Q: What does r2SCAN+rVV10, averaged at 300 K give for Zn12CdMg11O24 in Pm?
A: The average hole effective mass is 4.66 m₀.